Computed values

RPBE//rev-vdW-DF2 predicts that CH3I_ad → CH3_ad + I_ad on TiSi2(021) (C49 phase, Si termination, axes b > c > a) has a barrier height from the adsorbed reactant to the transition state of 0.63 eV and a transition-state energy referenced to the vapor-phase reactant of 0.72 eV.